(101) face of alpha-cristobalite SiO$_2$ carrying 4.9 hydroxyls per square nanometre as single silanols, Cl atom (in Cl3HHfLaO2; bonded to Hf; one of 2 alike) of the adsorbed product of the step La-O-H* + HfCl4 → La-O-HfCl3* + HCl (earlier: LaCp3 binds at O-H and loses Cp as CpH, then H2O replaces the grafted group's Cp with OH, releasing CpH (twice)), θ = 0.61 nm⁻² by r²SCAN+rVV10 (remark: the product may have lower forms) → Cl-Hf bond distance 2.36 Å, height above the topmost non-hydrogen atom of the adsorbate-free surface 2.6 Å
fluorinated monoclinic HfO2(001), with 7.6 bridging F per nm², Cl atom (bonded to Hf of the surface) of reacted SiMe3Cl (split into C3H9Si (on O) and Cl (on Hf)), coverage 0.95 per nm² by r²SCAN+rVV10 (remark: one of several forms of this termination; the surface is metastable, as it has a lower form; other products may be lower) → length of the Cl-Hf bond to the substrate 2.42 Å, height above the topmost non-hydrogen atom of the adsorbate-free surface 1.2 Å